IrSi in Pnma, no. 62, substitutional Pt impurity at the Si site (PtSi), rich limits set by the pure elements or spontaneous vacancies, ignoring other compounds; DFT (r2SCAN) (remark: not checked against measurements); dissolution energy of Pt from bulk Pt (Ir-rich) 1.54 eV; dissolution energy of Pt from bulk Pt (Si-rich) 3.00 eV
one Ru adatom at the A step of Hf(0001), the step with a square microfacet; transition-state theory on PBEsol (remark: the same calculation in r2SCAN+rVV10 missed its lab check on barriers); intralayer hop rate per path on the terrace, 25 °C 370000 s⁻¹; intralayer hop rate per path on the terrace, 100 °C 9.1e+06 s⁻¹; intralayer hop rate per path on the terrace, 250 °C 3.5e+08 s⁻¹; intralayer hop rate per path on the terrace, 400 °C 2.7e+09 s⁻¹
AlSc in Pm-3m, no. 221, Cr diffusion by exchange with a vacancy, on Sc's site, paired with a vacancy of Sc; RPBE on r2SCAN geometries (remark: the same calculation in r2SCAN missed its lab check; the whole cell distorts, so it may depend on the cell's size; an upper bound); Q at fixed vacancy concentration 1.31 eV
HCO adsorbed on Rh(211) precovered with 1.7 hfac per nm², 1.78 nm² cell, hfac: hexafluoroacetylacetonate; r2SCAN+rVV10//rev-vdW-DF2 (remark: the same calculation in rev-vdW-DF2 missed its lab check on clean surfaces; the layer has a lower arrangement that the search missed; the search may have missed a lower arrangement of the layer; the slab's lower magnetic state isn't used; the clean surface's cell may differ in width); ΔΔE_ads vs. clean surface (positive = weaker binding) 0.12 eV
wurtzite BeO with Zn on 33.3% of the cation sites, stress-free, one quasi-random Be32Zn16O48 cell, uniform polarization reversal through the layered hexagonal structure; HSE06 on r2SCAN+rVV10 geometries; computed energy band gap (at the transition state) 4.74 eV
alpha-quartz O2Si, native O interstitial complexed with a substitutional S impurity at the O site (O_i–S_O), charge -1, spin 1/2, about C1 symmetry, nucleus: S with 1 Si at 2.09 Å and 1 O at 2.40 Å, part of the defect and with the most spin; PBEsol on HSE06 geometries (remark: this charge is never the stable one; the isotropic part lacks core polarization); A_iso(³³S) 12.4 MHz; anisotropic ³³S hyperfine parameter b (A∥ = a + 2b) 71.0 MHz
amorphous Ga2O3, O atom (bonded to 3 Ga; 2.86 Å from the defect) at an O vacancy holding one H (charge +1; as H on metal; the missing O was bonded to 3 Ga; nearest metals Ga at 1.6 Å, Ga at 2.8 Å, Ga at 3.0 Å, Ga at 3.1 Å and Ga at 3.3 Å); DFT (r2SCAN) (remark: such values missed their lab check; a learned potential made the glass); ¹⁷O quadrupolar coupling constant C_Q 4.73 MHz; EFG asymmetry parameter η 0.18
m-O2Zr, substitutional Ti impurity at the Zr site complexed with a substitutional Ga impurity at the Zr site (TiZr–GaZr), charge 0, spin 1/2, about C1 symmetry, nucleus: Ti with 7 O at 1.85 to 2.48 Å, part of the defect, 1.96 Å from the atom with the most spin; DD-PBE0 on HSE06 geometries (remark: transition-metal guests' couplings missed their lab check; a lower, rearranged state exists; the orbital term is left out, and may be large); ⁴⁷Ti anisotropic hyperfine coupling b (A∥ = a + 2b) 0.21 MHz
a-InZnO (In:Zn = 1:3), In atom (with a share of the trapped electrons; neighbours O at 2.20, 2.25, 2.26, 2.27 and 2.38 Å; nearest metal Zn at 2.72 Å; 2.13 Å from the defect) at an O vacancy with one H 3.5 Å away (charge -1; as H on metal; the missing O was bonded to 1 In and 3 Zn; the metals nearest to the vacant site are Zn at 1.5 Å, Zn at 2.0 Å, Zn at 2.1 Å, In at 2.1 Å and In at 3.5 Å); DFT (r2SCAN) (remark: not checked against measurements; a learned potential made the glass; it may ionize in a larger cell; metals trap two of the electrons, and in HSE06 such forms are almost never as stable as charge +1; without the cell's charged background, about 0.2 eV higher per unit of positive charge; with the core hole its sign may differ); In 1s binding energy shift without final-state effects, relative to the In average in the defect-free film 0.16 eV; In 1s BE shift (initial state only, same atom, defective minus pristine) 0.08 eV
NH3_ads + Br_ads → NH2_ads + HBr_ads on the ScSi(010) surface (axes c < a < b) terminated by both Sc and Si; rev-vdW-DF2; TS N···H distance (bond cleavage) 2.24 Å; H···Br distance in the TS geometry (bond making) 1.47 Å; imaginary frequency of the transition state (magnitude, rigid slab) 461 cm^-1; net QTAIM charge on the adsorbate in the transition state -0.80 e; zero-point vibrational energy correction to the forward reaction barrier -0.18 eV
hafnon (HfO4Si), Si antisite on the Hf site (SiHf), net spin 1 μB at charge +1 and 0 μB at charge 0; hybrid DFT (HSE06) (remark: the same atoms are lower as another defect); trap level Et − Ev (0/+) 0.63 eV; trap depth Ec − Et (0/+) 6.62 eV
amorphous mixed oxide of indium, gallium and zinc in the atomic proportions 2:3:1, metal with a share of the trapped electrons at interstitial H (charge -1; with two electrons trapped on metals); DFT (r2SCAN) (remark: such values missed their lab check; a learned potential made the glass; some sites may ionize in a larger cell; some sites include a lasting rearrangement of the glass; most sites are probably less stable than at charge +1); mean absolute ⁶⁷Zn NQCC (C_Q) across 4 sites where that atom is Zn 15.7 MHz; 4-site minimum of the magnitude of C_Q = eQV_zz/h for Zn-67 where the atom in question is Zn 8.7 MHz; ⁶⁷Zn NMR quadrupolar coupling magnitude abs(C_Q), highest of 4 Zn sites 24.0 MHz; 1σ variation over 4 Zn sites in the unsigned ⁶⁷Zn NMR quadrupolar coupling C_Q 6.4 MHz
AlMe2(OiPr) adsorbed on θ-TaN(0001), with a full layer of NH in the places of the next N, coverage 1.12 per nm², intact; r2SCAN+rVV10 (remark: an idealized termination); E_def(surface) 0.90 eV; E(adsorbate in adsorbed geometry) − E(relaxed free adsorbate) 1.02 eV; adsorbate-slab interaction energy, excluding deformation energies -3.17 eV; dispersion component of the adsorption energy from the nonlocal correlation functional -0.62 eV
diamond cubic Si in Fd-3m, N on Si's site next to interstitial C, net spin 1 μB at charge 0 and 0 μB at charge -1; DFT (r2SCAN) (remark: such values missed their lab check); FWHM at 0 K of the luminescence from hole capture by a centre of charge -1 0.16 eV
CSi in F-43m, no. 216, Be_Si at the Si core of the Lomer edge dislocation, Burgers vector 1/2⟨110⟩, line along ⟨110⟩, glide plane (001), core structure: 5/7 ring, one defect per 12.3 Å of line; DFT (r2SCAN) (remark: the crystal between the cell's cores is strongly sheared); shortest bond length of Be at the dislocation core in the 0 charge state 1.70 Å; Löwdin atomic charge of Be at the dislocation core (defect charge state 0) 1.48 e; separation between the most favourable binding site and the centre of the dislocation core in charge state 0 2.8 Å; Voronoi excess volume, before segregation, of its most favourable core site at charge 0 13.5 %
Y+W co-substituted HfO2 with the tetragonal P42/nmc structure (cation-site fractions: 6.25% Y, 3.12% W), stress-free, one quasi-random Hf29Y2WO64 cell; r2SCAN+rVV10 (remark: the tetragonal cell is distorted, and is tetragonal only on average); density 10.197 g/cm^3; effective frequency of the polar phonons 192 cm^-1